First-principles data

Crystal & Space group & System & Functional & Remark & Result \\
\hline
VHf6SiC4 & P-6m2 & lattice fixed to that of Ti6VSiC4 & r²SCAN & doubtful & density of states within about 0.4 eV of the Fermi energy 0.445 states/eV per atom; maximum spin magnetic moment on a single atom 0.002 Bohr magnetons \\
HfSnCu2O4 & Cm & - & vdW-DF-cx & - & volume 13.5 Å3/atom \\